r²SCAN+SOC gives HfGaSi [Imma, #74] a formation energy from the elements of -0.19 eV/atom.